Calculated properties

the reaction Ni(CH2CHCH2)2* → Ni(CH2CHCH2)* + CH2CHCH2* on Ni-terminated δ-Ni2Si(100) (axes b < a < c) was studied in harmonic transition-state theory on r2SCAN+rVV10//rev-vdW-DF2 (remark: the same calculation in rev-vdW-DF2 missed its lab check on barriers), where its log₁₀ of the forward rate constant k_f (s⁻¹) at 200 °C equals 9.6, its log₁₀ of the forward rate constant k_f (s⁻¹) at 300 °C equals 10.2 and its log₁₀ of the forward rate constant k_f (s⁻¹) at 400 °C equals 10.7.
Within DD-r2SCAN, V_Ge–P_Ge in germanium (total spin moment of 1 μB in the -2 charge state and 0 μB in the -3 charge state) (remark: less sure for a partly filled level; such barriers missed their lab check, and real ones can be far lower) is found to have a ΔE_b for electron capture, q = -2 (classical, from potential energy curves along the configuration coordinate) of 0.02 eV, a Marcus barrier for conduction-band electron capture by the -2 charge state of 0.02 eV and a Marcus barrier for valence-band hole capture by the -3 charge state of 1.42 eV.
Within optB88-vdW//rev-vdW-DF2, the reaction Ni(dmap)2* + H* → Ni(dmap)* + Hdmap* on Ni/Si-terminated NiSi(111) (Hdmap: 1-dimethylamino-2-propanol, dmap: 1-dimethylamino-2-propoxide) (remark: this method puts whole depositions too far uphill) is found to have a reaction energy at infinite separation of the adsorbed species of 0.41 eV.
The point defect As_i in gallium arsenide (N↑ − N↓ equivalent to 0 μB at q = +1 and 1 μB at q = 0, higher-lying local minimum at q = 0) was studied in HISS (remark: one vibration describes it poorly; such barriers missed their lab check, and real ones can be far lower), where its ΔE_b for electron capture, q = +1 (classical, from potential energy curves along the configuration coordinate) equals 0.06 eV.
the reaction HCHO* → HCO* + H* on Rh(111) precovered with 3.0 PF3 per nm² (1.01 nm² cell) was studied in harmonic transition-state theory on RPBE//rev-vdW-DF2 (remark: any barrier to entering the layer is left out), where its log10 of the unblocked reaction probability per gas-surface encounter at 300 °C (no blocking by the layer) equals -3.0.
An O atom (bonded to 1 In, 1 Ga and 1 Zn; 3.32 Å from the defect) at an O vacancy (charge 0; the missing O was bonded to 1 In and 2 Zn; nearest metals Zn at 1.7 Å, Zn at 1.8 Å, In at 1.8 Å, In at 3.2 Å and Ga at 3.5 Å) in a-In–Ga–Zn–O with cation ratio In:Ga:Zn = 3:1:2 was studied in LAK on r2SCAN geometries (remark: such values missed their lab check; a learned potential made the glass), where its nuclear quadrupole coupling constant C_Q of ¹⁷O equals 2.61 MHz.
Within r2SCAN+rVV10, a shorted capacitor of polar (Pca21) HfO2 (001) between Hf-ended HfN(111) electrodes (8 cation planes thick, rock-salt HfN strained to fit the film, abrupt single-domain model, polarization counted from cubic fluorite, planes counted from the interface that the polarization points away from) (remark: not checked against measurements; the electrode is strained by up to 5.8%) is found to have a mean cation Bader charge q_Bader in cation plane 7 of 2.65 e and a mean cation Bader charge q_Bader in cation plane 8 of 2.01 e.
Within PBEsol ΔSCF on r2SCAN geometries, Nb_Hf–Lu_Hf in monoclinic hafnium oxide (P2_1/c, No. 14) (charge 0, atom: O with 1 Nb at 1.89 Å, 1 Hf at 2.18 Å and 1 Lu at 2.21 Å, 1.9 Å from the defect) (remark: such values missed their lab check) is found to have an O 1s core-level shift relative to the same site in the perfect crystal of 0.17 eV and an O 1s binding energy minus its site-averaged value in the defect-free lattice of -0.06 eV.